Computed values

r2SCAN+rVV10 predicts that RuOF₂ (#29) has a hole density of states mass of 8.8 m_e, an effective density of valence states at 300 K of 6.6e+20 per cm³ and a distance to the next valence band of its spin of 0.01 eV.

DFT-r2SCAN gives GdGeSbO₆ (#149) a field gradient Vzz (O) of -8.40 ×10²¹ V/m², a field gradient's asymmetry (O) of 0.66, a quadrupole coupling size (O) of 5.20 MHz and a highest NQR line (O) of 1.45 MHz.

DFT-r2SCAN predicts that Sc₂CoAu (#123) has a nearest neighbours (Sc–Co) of 2.75 Å and a nearest neighbours (Sc–Au) of 2.92 Å.

r2SCAN+rVV10 shifted to the HSE06 gap predicts that In₂Te₃ (#169) has a calculated onset above band gap of 0.30 eV, an onset of direct absorption at 10 per μm of 2.18 eV, a direct absorption at 589 nm of 7.3 per μm and an efficiency of an ideal solar cell 0.5 μm thick by direct absorption of 22.1 %.

DFT-r2SCAN gives W₃MnIr₄ (#139) a states at the Fermi level of 0.49 per eV per atom.

r2SCAN+rVV10 predicts that Ag₃Bi₂GeTe₆ (#12) has a mean Bader basin volume (Ag) of 20.5 Å³, a mean Bader basin volume (Bi) of 26.3 Å³, a mean Bader basin volume (Ge) of 20.4 Å³ and a mean Bader basin volume (Te) of 32.9 Å³.

DFT-r2SCAN predicts that ScAuAl (P-62c) has a reflectance (450 nm) of 52 %, a reflectance (550 nm) of 54 %, a reflectance (633 nm) of 54 % and a reflectance (650 nm) of 55 %.

r2SCAN+rVV10 predicts that Na₂CrPa₂Se₆ (#2) has a net moment of 0.00 μB/atom.

r2SCAN + SOC predicts that Cu₂FeCrO₄ (#164) has an orbital moments (spins along c, Cu) of 0.003 μB, an orbital moments (spins along c, Fe) of 0.019 μB, an orbital moments (spins along c, Cr) of -0.024 μB, an orbital moments (spins along a, Cu) of 0.005 μB, an orbital moments (spins along a, Fe) of 0.014 μB and an orbital moments (spins along a, Cr) of -0.024 μB.

DFT-r2SCAN gives YCu₄Zn₈ (#139) a resistivity times mean free path along worst axis of 12.8 ×10⁻¹⁶ Ω m².

DFT-r2SCAN predicts that K₂RhCl₂F₄ (#139) has an electron mass (in the ab plane) of 14 m_e.

DFT-r2SCAN gives Zr2GaC (R-3m) a states at the Fermi level per eV per atom of its element (Zr 4d) of 0.41, a states at the Fermi level per eV per atom of its element (Ga 4s) of 0.018, a states at the Fermi level per eV per atom of its element (Ga 4p) of 0.27 and a states at the Fermi level per eV per atom of its element (C 2p) of 0.067.